We ran RPBE//rev-vdW-DF2 on the reaction Rh(cod)(Cp)* → Rh(cyclo[CCH2CH2CHCHCH2CH2CH])(Cp)* + H* on Rh(211) precovered with 7.9 O per nm² (1.78 nm² cell, cod: 1,5-cyclooctadiene) (remark: the barrier may be too high, as the path starts above the reactants' lowest state; the layer rearranges into a higher form than its reference, and a lower one may exist) and found that its energy of the transition state relative to the gas-phase reactant is 3.16 eV and its energy of the transition state less that on the clean surface, both relative to the gas is 2.61 eV.
When the reaction Ir(CH2CHCHCH2)(Cp)* → Ir(cyclo[CCHCHCHCH])(CH2CHCHCH2)* + H* on Ir(111) precovered with 5.6 NH per nm² (simulation cell of 1.61 nm² in the surface plane) is calculated with rev-vdW-DF2 (remark: this method missed its lab check on clean surfaces' barriers; the layer has a lower arrangement that the search missed; counts from the reactant's rearranged layer; the top may be too high, as its layer is in a higher form than the reactant's; the search may have missed a lower arrangement of the layer; any barrier to entering the layer is left out), the energy of the transition state relative to the gas-phase reactant is -0.22 eV.
We ran optB88-vdW//rev-vdW-DF2 on Mo(CH2CHCH2)4(ads) → Mo(CH2CHCH2)3(ads) + CH2CHCH2(ads) on H-covered Mo(110), initial H coverage 11.4 atoms nm⁻² (simulation cell of 1.75 nm² in the surface plane) (remark: the same calculation in rev-vdW-DF2 missed its lab check on clean surfaces' barriers; any barrier to entering the layer is left out) and found that its energy of the transition state relative to the gas-phase reactant is -0.22 eV.
When the reaction AlCl3* → AlCl2* + Cl* on Al/Ir-terminated IrAl(110) precovered with 3.9 Al per nm² (1.02 nm² cell) is calculated with RPBE//rev-vdW-DF2, the energy of the transition state relative to the gas-phase reactant is -0.89 eV.
We ran RPBE//rev-vdW-DF2 on the elementary step (CH3)3CNH2* → CH3C(CH2)(CH3)NH2* + H* on C2H5-covered Ru(0001) with 4.9 preadsorbed C2H5 per nm² (simulation cell of 1.02 nm² in the surface plane) (remark: the layer has a lower arrangement that the search missed; the layer rearranges into a higher form than its reference, and a lower one may exist; the search may have missed a lower arrangement of the layer; any barrier to entering the layer is left out) and found that its energy of the transition state relative to the gas-phase reactant is 2.27 eV.
When Si2H6* dissociation into SiH3SiH2* and H* on the Si-terminated (112) surface of tetragonal MoSi2 with 16.9 preadsorbed F atoms per nm² (simulation cell of 1.24 nm² in the surface plane) is calculated with optB88-vdW//rev-vdW-DF2 (remark: the same calculation in rev-vdW-DF2 missed its lab check on clean surfaces' barriers; the layer has a lower arrangement that the search missed; the surface itself rearranges; the layer rearranges into a higher form than its reference, and a lower one may exist; may include a further rebuilding of the surface), the energy of the transition state relative to the gas-phase reactant is 0.85 eV and the energy of the transition state less that on the clean surface, both relative to the gas is 0.82 eV.
We ran RPBE//rev-vdW-DF2 on the reaction Al(CH3CH(CH2)CH3)3* → Al(CH3CH(CH2)CH3)2* + CH3CH(CH2)CH3* on Al-terminated RuAl(100) precovered with 6.2 CO per nm² (simulation cell of 1.61 nm² in the surface plane) (remark: the barrier may be far too high, as the path may not begin at the reactant's lowest pose; the layer rearranges into a higher form than its reference, and a lower one may exist; any barrier to entering the layer is left out; only an estimate, as no saddle converged) and found that its energy of the transition state relative to the gas-phase reactant is 2.82 eV.
We ran RPBE//rev-vdW-DF2 on the SiCl3–H bond-breaking step SiHCl3* → SiCl3* + H* on Si-terminated CoSi2(111) with 0.7 iPr-dad nm⁻² preadsorbed (1.49 nm² cell, iPr-dad: 1,4-diisopropyl-1,4-diazabutadiene) (remark: DFT didn't follow the whole path) and found that its energy of the transition state relative to the gas-phase reactant is 0.94 eV.
We ran rev-vdW-DF2 on the reaction Ti(N(CH3)2)2Cl2* → Ti(N(CH3)2)2Cl* + Cl* on Al-terminated Al3Ti(110) precovered with 2.9 N(CH3)2 per nm² (simulation cell of 1.4 nm² in the surface plane) (remark: this method missed its lab check on clean surfaces' barriers; the barrier may be too high, as the path starts above the reactants' lowest state; the program warned about an electronic state; the layer rearranges into a higher form than its reference, and a lower one may exist) and found that its energy of the transition state relative to the gas-phase reactant is -0.07 eV and its energy of the transition state less that on the clean surface, both relative to the gas is 1.58 eV.
When the reaction Ni(dmap)2* → Ni(CH3N(CH3)CH2C(CH3)O)(dmap)* + H* on Al/Ni-terminated NiAl(110) precovered with 1.2 dmap per nm² (1.64 nm² cell, dmap: 1-dimethylamino-2-propoxide) is calculated with RPBE//rev-vdW-DF2 (remark: the layer has a lower arrangement that the search missed; the search may have missed a lower arrangement of the layer; any barrier to entering the layer is left out), the energy of the transition state relative to the gas-phase reactant is 2.45 eV.